MgZnCd3In3 [No. 1]
functional: r²SCAN
remark: doubtful: it includes the strain energy of another functional's geometry
energy of mixing from Mg2Cd3In3 and Zn2Cd3In3 in the Cm structure: 12.97 meV/atom